Calculated properties

formula & symmetry & system & functional & remark & result \\
\hline
Mo3 S8 Ta1 & P$\bar{6}$m2 & point defect Cl$_\text{S}$ (site 4 of 4), 1 in 24 & PBE+D3(BJ) & doubtful & density of states within about 0.4 eV of the Fermi energy 0.325 states/eV per atom \\
Al6 N5 P1 & P3m1 & neutral point defect v$_\text{N}$ (site 5 of 5), 36-atom cell & DFT-PBEsol & - & density of states within about 0.4 eV of the Fermi energy 0.167 states/eV per atom \\
TiIrO4 & Cmmm & neutral Ir vacancy, 24-atom cell & DFT-PBE & - & density of states within about 0.4 eV of the Fermi energy 0.512 states/eV per atom \\
Bi6 Hf1 Sr1 & P4/mmm & - & DFT-PBEsol & - & density of states within about 0.4 eV of the Fermi energy 0.594 states/eV per atom \\
Ti2TaPd3SiGe2 & Pm & - & DFT-r2SCAN & - & density of states within about 0.4 eV of the Fermi energy 0.524 states/eV per atom; excess enthalpy over a mechanical mixture of Amm2 Ti$_2$TaPd$_3$Ge$_3$ and Amm2 Ti$_2$TaPd$_3$Si$_3$ -0.944 meV per atom \\
Sb1 Se4 V1 & Imma & - & DFT-PBEsol & - & density of states within about 0.4 eV of the Fermi energy 0.461 states/eV per atom \\
Nb1 S2 Se2 W1 & P3m1 & neutral point defect v$_\text{W}$, 24-atom cell & DFT-PBE & - & density of states within about 0.4 eV of the Fermi energy 0.649 states/eV per atom \\
Mo3 Nb1 S4 Se4 & Pm & - & optB88-vdW & - & density of states within about 0.4 eV of the Fermi energy 0.316 states/eV per atom \\
Co2SiO4 & Fd-3m & neutral Si-on-Co antisite, 28-atom cell & DFT-r2SCAN & - & density of states within about 0.4 eV of the Fermi energy 0.139 states/eV per atom; spin polarization ratio near the Fermi energy -100 %; total spin magnetic moment of the cell 19 Bohr magnetons; maximum local spin moment 2.617 Bohr magnetons \\
Ag1 La1 Pb1 Sb1 & P4/nmm & point defect Au$_\text{Ag}$, 1 in 8 & DFT-PBE & - & density of states within about 0.4 eV of the Fermi energy 0.575 states/eV per atom \\
L10 PdZn & - & neutral point defect H$_\text{i}$, 32-atom cell & SCAN & - & density of states within about 0.4 eV of the Fermi energy 0.225 states/eV per atom \\
Pb1 Pd6 Zn1 & P4/mmm & point defect Ag$_\text{Pb}$, 1 in 4 & DFT-PBEsol & - & density of states within about 0.4 eV of the Fermi energy 0.848 states/eV per atom \\